First-principles data

KVO2(TeO3) [No. 33] by r2SCAN -> density 4.04 g/cm³, energy above competing phases 14 meV/atom, cohesive energy 4.74 eV/atom